Simulation summary

La₂RuAg intermetallic (P4/mmm) was studied in DFT (r2SCAN), where its bulk resistivity times mean free path along the axis where the product is largest equals 20.2 ×10⁻¹⁶ Ω m². Within DFT (r2SCAN), HfPd₈ intermetallic (I4/mmm) is found to have a volume of 15.3 Å3/atom. RuRhP (Pnma) was studied in DFT (r2SCAN), where its average interband ε₂ between 800 and 2500 nm equals 48. the yttrium bismuth telluride Y₅Bi₄Te (I4/m) was studied in r2SCAN+rVV10, where its bulk resistivity times mean free path along the axis where the product is largest equals 37.4 ×10⁻¹⁶ Ω m². Ag3BiSe3 (R-3) was studied in r2SCAN+rVV10, where its first-order pressure coefficient of the electronic gap equals 21.2 meV/GPa, its computed band gap volume deformation potential equals -0.79 eV and its bulk modulus equals 37.2 GPa. the cobalt manganese protactinium oxide CoMnPa₂O₈ (I4̄) was studied in r2SCAN+U shifted to the HSE06 gap, where its computed energy difference ΔE (absorption onset minus band gap) equals 0.23 eV, its direct absorption onset at α = 10 μm⁻¹ equals 3.14 eV, its α at 589 nm (direct transitions only) equals 0.00 per μm and its ideal PCE at 0.5 μm absorber thickness (direct transitions only) equals 11.6 %. Within DFT (r2SCAN), the dysprosium copper antimonide Dy₃Cu₃Sb₄ (I4̄3d) is found to have a modulus of the antimony nuclear quadrupole coupling e²Qq/h of 220 MHz and a maximum antimony nuclear quadrupole resonance (NQR) frequency of 65.9 MHz. C10H14ClMnN5O5 (P-1) was studied in r2SCAN+rVV10, where its electric field gradient Vzz at Mn equals -1.93 ×10²¹ V/m², its manganese electric field gradient (EFG) asymmetry parameter equals 0.67, its modulus of the manganese nuclear quadrupole coupling e²Qq/h equals 15.4 MHz, its maximum manganese nuclear quadrupole resonance (NQR) frequency equals 4.31 MHz, its electric field gradient Vzz at Cl equals 4.23 ×10²¹ V/m² and its chlorine electric field gradient (EFG) asymmetry parameter equals 0.33. Within r2SCAN+rVV10, W₂MoSe₂S₄ (P3m1) is found to have an effective mass of electrons of 0.46 m_e. K3PaO4 (P2/c) was studied in hybrid DFT (HSE06), where its computed band gap Eg equals 5.23 eV. Li₂VO₂(PO₄) (Pna2₁) was studied in DFT (r2SCAN), where its number of 3d electrons per vanadium atom in filled states equals 2.9, its VBM-referenced center of mass of the occupied V 3d partial DOS equals -2.78 eV, its number of 3p electrons per phosphorus atom in filled states equals 1.0, its VBM-referenced center of mass of the occupied P 3p partial DOS equals -4.93 eV, its number of 2p electrons per oxygen atom in filled states equals 4.9 and its VBM-referenced center of mass of the occupied O 2p partial DOS equals -2.33 eV. Within DFT (r2SCAN), Ta₄ZnSiC₂ (P6̄m2) is found to have a minimum Ta–C interatomic distance of 2.17 angstrom, a minimum Ta–Si interatomic distance of 2.62 angstrom and a minimum Ta–Zn interatomic distance of 2.83 angstrom.